Within r²SCAN+rVV10, initially bare Ru(10-10), after adsorbing 13.1 Cl per nm² (0.92 nm² cell) (remark: a rebuilt layer, which a real surface needn't reach; from a provisional projection; r2SCAN+rVV10's magnetism here may be an artefact) is found to have a bond-averaged Cl-Ru ICOHP for added Cl atoms with Ru coordination number 3 of -1.93 eV and a mean ICOBI per Cl–Ru bond, added Cl with 3 Ru neighbours of 0.27.